Relaxed structures from a DFT study of the etch step (*N)(*O)2Si(NH2) + HCl(g) → (*N)(*O)SiCl(NH2) + *OH (HCl breaking the Si-O back bond) on amorphous Si2N2O with 1.7 NH2, 3.4 OH and 3.4 NH per nm²

They can include metastable forms, forms that only their symmetry keeps from distorting, and reference structures, such as a clean host or a free molecule. Many lattices were held, and may come from another functional. Learned potentials proposed many of the starting structures, and made any amorphous part.

A slab (1 Cl, 25 H, 38 N, 18 O and 35 Si atoms), relaxed in r2SCAN+rVV10 with the first 43 atoms held:
117
Lattice="10.922 0 0 0.0679 10.7905 0 0 0 27.5" pbc="T T F"
H 0.708 9.594 6
H 10.115 7.177 6.79
N 0.896 10.101 6.853
H 7.609 5.787 6.981
H 4.85 7.588 7.139
H 3.106 3.447 7.18
H 0.412 4.178 7.151
H 6.426 8.573 7.28
H 3.903 5.499 7.486
H 7.761 3.693 7.649
O 9.733 1.228 7.785
H 4.053 0.94 7.923
N 7.094 8.241 7.956
Si 10.594 10.637 7.956
N 2.712 3.195 8.079
Si 4.576 6.609 8.206
Si 7.427 6.565 8.23
Si 10.137 7.73 8.165
N 9.49 9.339 8.226
N 7.232 0.273 8.261
Si 1.631 9.395 8.302
H 3.095 9.39 8.338
N 7.762 3.069 8.437
Si 1.142 3.917 8.402
H 6.286 0.528 8.525
Si 8.35 1.501 8.583
N 0.922 7.84 8.628
Si 3.59 1.934 8.909
Si 7.85 9.495 8.861
N 6.018 6.035 9.082
N 8.939 6.819 9.06
N 0.775 10.541 9.269
N 3.588 7.161 9.469
O 0.424 2.97 9.571
N 1.164 5.246 9.554
Si 1.85 6.815 9.665
O 4.874 2.335 9.835
O 2.588 1.441 10.069
Si 8.107 3.356 10.133
N 8.503 1.684 10.305
N 9.365 4.446 10.44
Si 9.002 6.091 10.548
Si 0.161 4.258 10.594
Si 1.455 0.444 10.609
N 7.654 9.66 10.613
Si 6.158 5.462 10.726
N 6.685 3.827 10.958
Si 3.829 7.173 11.19
Si 7.766 0.542 11.258
Si 5.561 2.565 11.295
O 10.329 6.599 11.301
N 2.099 7.252 11.346
O 2.448 10.033 11.268
N 7.524 6.308 11.381
O 4.792 5.885 11.496
N 0.425 1.047 11.876
N 6.263 1.108 11.967
N 0.121 9.104 12.033
O 4.387 8.366 12.148
Si 1.792 8.779 12.058
O 4.603 3.353 12.326
N 0.403 4.019 12.33
Si 7.962 9.224 12.323
N 8.799 10.735 12.539
Si 10.424 7.645 12.55
Si 10.472 10.611 12.669
Si 0.809 2.412 12.891
Si 8.002 6.437 13.011
N 8.822 7.925 12.98
N 2.436 2.226 13.328
Si 5.902 0.186 13.448
N 6.627 9.341 13.414
Si 3.663 3.362 13.619
Si 10.758 5.067 13.723
N 0.356 6.742 13.699
N 2.287 8.676 13.711
Si 3.956 8.985 13.655
N 4.29 10.687 13.738
N 8.973 5.182 13.8
O 3.176 4.816 14.116
N 6.799 6.436 14.214
O 10.865 2.121 14.266
O 10.77 10.425 14.271
Si 3.216 1.119 14.419
O 6.572 0.997 14.709
Si 6.41 8.092 14.662
O 6.816 3.661 14.841
Si 1.361 7.672 14.784
N 4.342 2.409 14.907
Si 7.615 5.046 14.872
N 4.755 8.226 14.951
N 0.633 4.545 15.137
Si 0.289 0.846 15.238
Si 5.98 2.353 15.409
H 4.213 7.489 15.408
N 1.993 0.672 15.515
Si 2.249 5.014 15.483
H 10.775 9.093 15.565
H 0.187 3.911 15.794
N 2.36 6.689 15.778
O 0.489 8.457 15.918
O 7.39 8.325 15.965
H 7.556 9.235 16.234
H 2.259 10.783 16.243
H 3.314 3.392 16.528
O 10.379 0.734 16.597
N 7.962 5.409 16.603
H 8.251 6.388 16.713
O 2.836 4.203 16.757
H 2.209 6.926 16.755
H 8.698 4.72 17.041
H 10.153 1.557 17.093
N 6.174 2.438 17.09
H 7.122 5.267 17.169
H 7.118 2.443 17.47
H 5.547 1.945 17.709
Cl 9.663 3.37 17.801

A slab (24 H, 38 N, 18 O and 35 Si atoms), relaxed in r2SCAN+rVV10 with the first 43 atoms held:
115
Lattice="10.922 0 0 0.0679 10.7905 0 0 0 27.5" pbc="T T F"
H 0.708 9.594 6
H 10.115 7.177 6.79
N 0.896 10.101 6.853
H 7.609 5.787 6.981
H 4.85 7.588 7.139
H 3.106 3.447 7.18
H 0.412 4.178 7.151
H 6.426 8.573 7.28
H 3.903 5.499 7.486
H 7.761 3.693 7.649
O 9.733 1.228 7.785
H 4.053 0.94 7.923
N 7.094 8.241 7.956
Si 10.594 10.637 7.956
N 2.712 3.195 8.079
Si 4.576 6.609 8.206
Si 7.427 6.565 8.23
Si 10.137 7.73 8.165
N 9.49 9.339 8.226
N 7.232 0.273 8.261
Si 1.631 9.395 8.302
H 3.095 9.39 8.338
N 7.762 3.069 8.437
Si 1.142 3.917 8.402
H 6.286 0.528 8.525
Si 8.35 1.501 8.583
N 0.922 7.84 8.628
Si 3.59 1.934 8.909
Si 7.85 9.495 8.861
N 6.018 6.035 9.082
N 8.939 6.819 9.06
N 0.775 10.541 9.269
N 3.588 7.161 9.469
O 0.424 2.97 9.571
N 1.164 5.246 9.554
Si 1.85 6.815 9.665
O 4.874 2.335 9.835
O 2.588 1.441 10.069
Si 8.107 3.356 10.133
N 8.503 1.684 10.305
N 9.365 4.446 10.44
Si 9.002 6.091 10.548
Si 0.161 4.258 10.594
Si 1.458 0.439 10.609
N 7.653 9.655 10.606
Si 6.164 5.465 10.729
N 6.687 3.827 10.953
Si 7.766 0.535 11.249
Si 3.832 7.167 11.187
Si 5.569 2.565 11.288
O 10.337 6.607 11.293
N 2.101 7.252 11.348
O 2.451 10.032 11.269
N 7.524 6.307 11.391
O 4.792 5.879 11.495
N 0.435 1.038 11.894
N 6.264 1.103 11.953
O 4.393 8.363 12.137
Si 1.805 8.778 12.066
N 0.136 9.108 12.076
O 4.608 3.353 12.314
N 0.417 4.019 12.325
Si 7.959 9.207 12.312
N 8.795 10.726 12.529
Si 10.423 7.641 12.554
Si 10.461 10.611 12.682
Si 0.832 2.42 12.874
Si 8.002 6.416 13.036
N 8.823 7.916 12.97
N 2.452 2.234 13.329
Si 5.919 0.175 13.43
N 6.625 9.331 13.396
Si 3.684 3.369 13.612
Si 10.743 5.077 13.717
N 0.363 6.746 13.707
N 2.314 8.674 13.717
Si 3.989 8.97 13.652
N 4.307 10.679 13.731
N 8.986 5.167 13.77
O 3.196 4.818 14.12
O 10.912 2.139 14.276
N 6.859 6.447 14.284
O 10.691 10.46 14.317
Si 3.245 1.116 14.397
O 6.597 0.996 14.681
Si 6.449 8.095 14.689
O 6.801 3.681 14.787
Si 1.382 7.667 14.777
N 4.358 2.407 14.897
Si 7.697 5.033 14.974
N 4.779 8.215 14.951
N 0.619 4.566 15.143
Si 0.334 0.856 15.222
Si 6.012 2.371 15.356
H 4.252 7.463 15.394
N 2.023 0.619 15.489
Si 2.248 5.003 15.47
H 10.772 9.066 15.541
H 0.292 3.722 15.585
N 2.36 6.673 15.782
O 0.535 8.491 15.912
O 7.405 8.488 15.962
H 2.271 10.567 16.029
H 7.533 9.433 16.094
H 3.426 3.436 16.462
O 10.453 0.928 16.633
N 8.202 5.092 16.583
O 2.79 4.123 16.724
H 2.206 6.908 16.758
H 8.704 5.908 16.904
N 6.184 2.386 17.056
H 7.563 4.75 17.289
H 0.056 1.124 17.412
H 7.127 2.307 17.418
H 5.57 1.796 17.6

A slab (1 Cl, 25 H, 38 N, 18 O and 35 Si atoms), relaxed in r2SCAN+rVV10 with the first 43 atoms held:
117
Lattice="10.922 0 0 0.0679 10.7905 0 0 0 27.5" pbc="T T F"
H 0.708 9.594 6
H 10.115 7.177 6.79
N 0.896 10.101 6.853
H 7.609 5.787 6.981
H 4.85 7.588 7.139
H 3.106 3.447 7.18
H 0.412 4.178 7.151
H 6.426 8.573 7.28
H 3.903 5.499 7.486
H 7.761 3.693 7.649
O 9.733 1.228 7.785
H 4.053 0.94 7.923
N 7.094 8.241 7.956
Si 10.594 10.637 7.956
N 2.712 3.195 8.079
Si 4.576 6.609 8.206
Si 7.427 6.565 8.23
Si 10.137 7.73 8.165
N 9.49 9.339 8.226
N 7.232 0.273 8.261
Si 1.631 9.395 8.302
H 3.095 9.39 8.338
N 7.762 3.069 8.437
Si 1.142 3.917 8.402
H 6.286 0.528 8.525
Si 8.35 1.501 8.583
N 0.922 7.84 8.628
Si 3.59 1.934 8.909
Si 7.85 9.495 8.861
N 6.018 6.035 9.082
N 8.939 6.819 9.06
N 0.775 10.541 9.269
N 3.588 7.161 9.469
O 0.424 2.97 9.571
N 1.164 5.246 9.554
Si 1.85 6.815 9.665
O 4.874 2.335 9.835
O 2.588 1.441 10.069
Si 8.107 3.356 10.133
N 8.503 1.684 10.305
N 9.365 4.446 10.44
Si 9.002 6.091 10.548
Si 0.161 4.258 10.594
Si 1.454 0.444 10.609
N 7.654 9.665 10.613
Si 6.163 5.468 10.728
N 6.687 3.829 10.956
Si 3.833 7.173 11.187
Si 7.776 0.542 11.263
Si 5.564 2.574 11.286
O 10.336 6.597 11.296
N 2.104 7.251 11.347
O 2.447 10.037 11.276
N 7.523 6.309 11.387
O 4.795 5.887 11.497
N 0.417 1.045 11.874
N 6.274 1.125 11.981
N 0.128 9.097 12.039
O 4.395 8.366 12.143
Si 1.798 8.776 12.062
O 4.575 3.376 12.274
N 0.396 4.018 12.33
Si 7.966 9.212 12.317
N 8.805 10.728 12.545
Si 10.422 7.637 12.552
Si 10.477 10.601 12.67
Si 0.791 2.413 12.882
Si 7.995 6.413 13.033
N 8.821 7.913 12.969
N 2.425 2.23 13.302
Si 5.914 0.175 13.436
N 6.632 9.345 13.405
Si 3.638 3.385 13.564
Si 10.723 5.075 13.724
N 0.359 6.743 13.708
N 2.304 8.67 13.714
Si 3.974 8.972 13.656
N 4.303 10.684 13.726
N 8.964 5.168 13.787
O 3.147 4.822 14.092
O 10.871 2.12 14.28
N 6.836 6.469 14.268
O 10.796 10.425 14.271
Si 3.229 1.124 14.369
O 6.59 0.988 14.727
Si 6.441 8.115 14.693
N 4.367 2.425 14.815
Si 1.377 7.665 14.785
O 6.845 3.708 14.89
Si 7.683 5.127 15.031
N 4.773 8.239 14.961
N 0.61 4.544 15.137
Si 0.317 0.842 15.24
Si 5.994 2.399 15.253
H 4.25 7.489 15.416
N 2.033 0.703 15.508
Si 2.229 5.005 15.466
H 10.796 9.075 15.619
H 0.205 3.805 15.692
N 2.37 6.667 15.782
O 0.547 8.464 15.94
O 7.4 8.481 15.971
H 7.71 9.39 16.036
H 2.301 10.77 16.193
O 10.493 0.714 16.637
H 2.797 3.203 16.628
N 7.983 5.414 16.65
O 2.808 4.162 16.737
H 2.198 6.904 16.755
H 8.249 6.353 16.92
H 9.951 1.397 17.109
N 6.111 2.319 17.066
H 8.379 4.695 17.255
H 7.149 2.414 17.432
H 5.739 1.453 17.455
H 5.596 3.092 17.493
Cl 8.839 2.669 18.109

A slab (24 H, 38 N, 18 O and 35 Si atoms), relaxed in r2SCAN+rVV10 with the first 43 atoms held:
115
Lattice="10.922 0 0 0.0679 10.7905 0 0 0 27.5" pbc="T T F"
H 0.708 9.594 6
H 10.115 7.177 6.79
N 0.896 10.101 6.853
H 7.609 5.787 6.981
H 4.85 7.588 7.139
H 3.106 3.447 7.18
H 0.412 4.178 7.151
H 6.426 8.573 7.28
H 3.903 5.499 7.486
H 7.761 3.693 7.649
O 9.733 1.228 7.785
H 4.053 0.94 7.923
N 7.094 8.241 7.956
Si 10.594 10.637 7.956
N 2.712 3.195 8.079
Si 4.576 6.609 8.206
Si 7.427 6.565 8.23
Si 10.137 7.73 8.165
N 9.49 9.339 8.226
N 7.232 0.273 8.261
Si 1.631 9.395 8.302
H 3.095 9.39 8.338
N 7.762 3.069 8.437
Si 1.142 3.917 8.402
H 6.286 0.528 8.525
Si 8.35 1.501 8.583
N 0.922 7.84 8.628
Si 3.59 1.934 8.909
Si 7.85 9.495 8.861
N 6.018 6.035 9.082
N 8.939 6.819 9.06
N 0.775 10.541 9.269
N 3.588 7.161 9.469
O 0.424 2.97 9.571
N 1.164 5.246 9.554
Si 1.85 6.815 9.665
O 4.874 2.335 9.835
O 2.588 1.441 10.069
Si 8.107 3.356 10.133
N 8.503 1.684 10.305
N 9.365 4.446 10.44
Si 9.002 6.091 10.548
Si 0.161 4.258 10.594
Si 1.458 0.439 10.608
N 7.653 9.66 10.61
Si 6.163 5.466 10.729
N 6.687 3.828 10.954
Si 3.831 7.172 11.188
Si 7.767 0.538 11.257
Si 5.567 2.568 11.289
O 10.336 6.61 11.29
N 2.1 7.254 11.347
O 2.45 10.032 11.268
N 7.523 6.309 11.391
O 4.795 5.888 11.498
N 0.434 1.04 11.888
N 6.268 1.112 11.972
O 4.388 8.369 12.141
Si 1.803 8.779 12.066
N 0.133 9.108 12.077
O 4.591 3.365 12.29
N 0.419 4.023 12.32
Si 7.959 9.208 12.317
N 8.797 10.727 12.537
Si 10.423 7.64 12.554
Si 10.465 10.614 12.683
Si 0.831 2.423 12.865
Si 8.008 6.412 13.034
N 8.823 7.915 12.972
N 2.448 2.237 13.33
Si 5.912 0.172 13.442
N 6.624 9.33 13.402
Si 3.684 3.373 13.6
Si 10.742 5.073 13.718
N 0.361 6.741 13.705
N 2.305 8.675 13.717
Si 3.977 8.973 13.656
N 4.299 10.681 13.739
N 8.981 5.154 13.762
O 3.198 4.824 14.108
O 10.894 2.151 14.256
N 6.867 6.454 14.289
O 10.711 10.473 14.316
Si 3.242 1.127 14.405
O 6.59 0.963 14.721
Si 6.438 8.095 14.692
O 6.81 3.684 14.8
Si 1.374 7.669 14.778
N 4.38 2.411 14.869
Si 7.683 5.053 14.981
N 4.771 8.216 14.951
N 0.627 4.562 15.143
Si 0.331 0.886 15.225
Si 6.034 2.364 15.359
H 4.241 7.471 15.403
N 2.014 0.666 15.507
Si 2.258 5.011 15.464
H 10.791 9.095 15.514
H 0.339 3.694 15.567
N 2.357 6.679 15.78
O 0.515 8.487 15.903
O 7.386 8.467 15.979
H 7.416 9.403 16.197
H 2.273 10.706 16.164
H 3.385 3.398 16.454
H 9.549 1.046 16.649
N 8.053 5.233 16.62
O 10.511 1.007 16.66
O 2.828 4.149 16.717
H 2.207 6.913 16.757
H 8.487 6.101 16.908
N 6.364 2.303 17.033
H 8.428 4.449 17.135
H 5.997 1.541 17.586
H 6.293 3.169 17.552
